compound & space group & method & result \\
\hline
Be$_{4}$HgSTe$_{4}$ & R3m & r2SCAN+D3(BJ) & hole mass (harmonic mean over directions) 0.366 m_e \\
AlGa$_{5}$N$_{4}$P$_{2}$ & P3m1 & BEEF-vdW & density of states within about 0.4 eV of the Fermi level 0.061 states/eV per atom \\